{"formula": "α-cristobalite SiO₂(101) with a single-silanol density of 4.9 nm⁻²", "case": "band of the symmetric N-C stretch of CH2 bonded to C and N (mixed with the Si-N stretch of N bonded to two C and Si; C-C stretch of CH3 bonded to C; one mode per cell) at the reacting site after the step O-H* + SiMe3(NEt2) → O-SiMe2(NEt2)* + CH4, 1.6 nm² supercell", "xc": "DFT (PBEsol)", "remark": "not checked against measurements; the product may have lower forms; rough, from few k-points", "infrared band strength per cell, summed over the two in-plane axes [km/mol]": 89}
{"formula": "hydroxylated m-HfO₂(1̄11) with 2.3 terminal and 2.3 bridging OH groups per nm²", "case": "band of the Mo-O stretch of O bonded to Mo (one mode per cell) at the reacting site after the step O-H* + MoF6 → O-MoF5* + HF, 1.3 nm² supercell", "xc": "r2SCAN+rVV10", "remark": "not checked against measurements; other bonds also changed, which the equation doesn't show; the product may have lower forms", "IR intensity per cell from the dynamic dipole normal to the surface [km/mol]": 5.2}
{"formula": "β-Si3N4(0001) with 6.0 NH2 and 6.0 NH per nm²", "case": "band of the antisymmetric Si-N stretch of NH bonded to two Si (one mode per cell) at the reacting site before the step N-H* + Hf(NEtMe)4 → N-Hf(NEtMe)3* + HNEtMe, 1.5 nm² cell", "xc": "DFT (PBEsol)", "remark": "not checked against measurements; less sure, as it couples to atoms that were held; rough, from few k-points", "infrared band strength per cell, summed over the two in-plane axes [km/mol]": 450}
{"formula": "amorphous InGaZnO₄ with 6.9 OH/nm²", "case": "band of the antisymmetric deformation of CH3 bonded to Al (2 modes per cell) at the reacting site after the step O-H* + O-AlMe2* → (O)2AlMe* + CH4 (earlier: AlMe3 monomer binds at O-H and loses Me as CH4), 1.2 nm² supercell", "xc": "DFT (PBEsol)", "remark": "not checked against measurements; one small patch, and a learned potential made the glass; another conformer than in r2SCAN+rVV10; the product may have lower forms; rough, from few k-points", "infrared band strength per cell, summed over the two in-plane axes [km/mol]": 0.2}
{"formula": "Si(100)-(2×1), with one NH2 and one H on each dimer, and every NH2 on the same side of the row", "case": "band of the Hf-Cl stretch of Cl bonded to Hf (mixed with the motion of the slab's own bonds; the higher in wavenumber of 2 such; one mode per cell) at the reacting site after the step N-H* + HfCl4 → N-HfCl3* + HCl, 1.2 nm² cell", "xc": "r2SCAN+rVV10", "remark": "not checked against measurements; the product may have lower forms; less sure, as it couples to atoms that were held", "IR intensity per cell from the dynamic dipole normal to the surface [km/mol]": 30}
{"formula": "pristine Ru(0001)", "case": "band of the symmetric Ru-Si stretch of Si bonded to three Ru (one mode per cell) at the reacting site after the step SiH2Cl* → SiH2* + Cl* (earlier: SiH2Cl2 dissociates at its bond to Cl), 1.0 nm² supercell", "xc": "DFT (PBEsol)", "remark": "not checked against measurements; two H had left the Si atom beforehand, which the equation doesn't show; the product may have lower forms", "IR intensity per cell from the dynamic dipole normal to the surface [km/mol]": 0.1}